Computed values

At the HSE06 ΔSCF on r2SCAN+rVV10 geometries level, a surface Zn atom (bonded to 3 O, and to C of the adsorbate; 1.6 Å below the adsorbate-free surface's top heavy atom) beside intact adsorbed InEt3 on bare amorphous InGaZnO4 (coverage 0.86 per nm²) (remark: its lab check passed, but had no case like this; one small patch, and a learned potential made the glass; at best metastable, as a reacted form is lower) shows a ΔBE(Zn 2p3/2) vs. the substrate peak of 0.15 eV.